Computed values

isolated neutral Ne–Pt atom pair, lowest electronic state found, relative to the separate atoms by scalar-relativistic Hartree-Fock (remark: not checked against measurements; lacks spin-orbit coupling, which matters here) => V(r = 2.6 Å) 0.239 eV, V(r = 2.8 Å) 0.143 eV
an isolated pair of neutral Li and K atoms, lowest electronic state found, relative to the separate atoms by scalar-relativistic CCSD(T) (remark: not checked against measurements) => V(r = 0.05 Å) 11633.6 eV, V(r = 0.07 Å) 7421.6 eV, V(r = 0.1 Å) 4421.2 eV, V(r = 0.125 Å) 3125.3 eV, V(r = 0.15 Å) 2327.5 eV, V(r = 0.2 Å) 1433.1 eV
isolated neutral He–Te atom pair, lowest electronic state found, relative to the separate atoms by scalar-relativistic Hartree-Fock (remark: not checked against measurements) => V(r = 2.4 Å) 0.445 eV, V(r = 2.6 Å) 0.246 eV, V(r = 2.8 Å) 0.135 eV, V(r = 3 Å) 0.073 eV
an isolated pair of neutral Se and Ba atoms, lowest electronic state found, relative to the separate atoms by scalar-relativistic CCSD(T) (remark: not checked against measurements) => V(r = 2.2 Å) -1.300 eV, V(r = 2.4 Å) -2.965 eV
isolated neutral P–Kr atom pair, lowest electronic state found, relative to the separate atoms by scalar-relativistic Hartree-Fock (remark: not checked against measurements) => V(r = 1.8 Å) 6.936 eV, V(r = 2 Å) 4.410 eV, V(r = 2.2 Å) 3.280 eV, V(r = 2.4 Å) 2.221 eV, V(r = 2.6 Å) 1.330 eV, V(r = 2.8 Å) 0.785 eV
isolated neutral Sc–Pt atom pair, lowest electronic state found, relative to the separate atoms by scalar-relativistic PBE0 (remark: not checked against measurements) => V(r = 0.7 Å) 684.9 eV, V(r = 0.8 Å) 395.7 eV, V(r = 0.9 Å) 234.5 eV
isolated neutral O–Kr atom pair, lowest electronic state found, relative to the separate atoms by scalar-relativistic PBE0 (remark: not checked against measurements) => V(r = 1 Å) 42.54 eV, V(r = 1.1 Å) 24.42 eV, V(r = 1.2 Å) 13.95 eV, V(r = 1.3 Å) 7.959 eV, V(r = 1.4 Å) 4.590 eV, V(r = 1.5 Å) 2.755 eV
isolated neutral K–As atom pair, lowest electronic state found, relative to the separate atoms by scalar-relativistic MP2 (remark: not checked against measurements) => V(r = 0.9 Å) 169.0 eV, V(r = 1 Å) 112.6 eV, V(r = 1.1 Å) 74.69 eV, V(r = 1.2 Å) 49.47 eV, V(r = 1.3 Å) 32.95 eV, V(r = 1.4 Å) 22.19 eV
pair of neutral Os atoms in vacuum, lowest electronic state found, relative to the separate atoms by scalar-relativistic r2SCAN (remark: not checked against measurements; lacks spin-orbit coupling, which matters here) => V(r = 1.1 Å) 174.3 eV, V(r = 1.2 Å) 103.9 eV, V(r = 1.3 Å) 60.73 eV, V(r = 1.4 Å) 33.96 eV, V(r = 1.5 Å) 17.61 eV, V(r = 1.6 Å) 7.756 eV
an isolated pair of neutral Sc and Ni atoms, lowest electronic state found, relative to the separate atoms by scalar-relativistic ωB97M-V (remark: not checked against measurements) => V(r = 0.5 Å) 1072.3 eV, V(r = 0.6 Å) 547.6 eV, V(r = 0.7 Å) 295.6 eV, V(r = 0.8 Å) 169.4 eV, V(r = 0.9 Å) 101.1 eV, V(r = 1 Å) 60.80 eV
pair of neutral H atoms in vacuum, lowest electronic state found, relative to the separate atoms by scalar-relativistic LDA (remark: not checked against measurements) => V(r = 0.25 Å) 15.83 eV, V(r = 0.3 Å) 8.509 eV, V(r = 0.35 Å) 3.827 eV, V(r = 0.4 Å) 0.738 eV, V(r = 0.45 Å) -1.333 eV, V(r = 0.5 Å) -2.726 eV
isolated neutral Rh–I atom pair, lowest electronic state found, relative to the separate atoms by scalar-relativistic Hartree-Fock (remark: not checked against measurements) => V(r = 0.8 Å) 672.8 eV, V(r = 0.9 Å) 426.0 eV, V(r = 1 Å) 276.5 eV, V(r = 1.1 Å) 180.2 eV, V(r = 1.2 Å) 117.0 eV, V(r = 1.3 Å) 76.48 eV